- 0.25 ML O(hcp)/Ru(0001)-(2×2), surface Ru atom (bonded to 9 Ru, and to Cl of the adsorbate; 1.2 Å below the adsorbate-free surface's top heavy atom; one of 4 alike) beside reacted WCl6 (split into Cl4W (on O and Ru) and 2 × Cl (on Ru)), adsorption density 0.99 nm⁻²: r2SCAN+rVV10 (remark: other products may be lower) shortest Ru–Ru bond 2.55 Å, maximum bond distance r_max(Ru–Ru) 2.76 Å, r(Ru_surf–Cl_ads) 2.62 Å